First-principles data

Within r2SCAN, trigonal Hf2 N6 Rb1 Zr3 in P-3m1 is found to have a net magnetic moment μ of 0.0 μB per atom.

The (010) surface of Cu9Ta8O24 in C2/m was studied in r2SCAN, where its γ_surf equals 0.9 J/m^2.

tetragonal Ga2 Ir2 Sn1 in P-4c2 was studied in r2SCAN, where its average volume per atom equals 17 A^3/atom.

hexagonal Ag35 Sr1 in P-6m2 was studied in r2SCAN, where its average volume per atom equals 18 A^3/atom.

Within r²SCAN+rVV10, GdAgMg8Hg22Te32 in Cm is found to have a density ρ of 6.82 g/cm³, an energy above the convex hull of competing phases of 26 meV/atom and an atomisation energy per atom of 2.26 eV per atom.

orthorhombic Ag1 Hf2 N1 in Cmcm was studied in r2SCAN, where its bulk modulus equals 160 GPa.

orthorhombic As1 Se1 Ta4 in Pmma was studied in r²SCAN+rVV10, where its net magnetic moment μ equals 0.0 μB per atom.

Within r²SCAN+rVV10, tetragonal As4 Ba4 Sn1 in P4₂/nmc is found to have a bulk modulus of 40 GPa.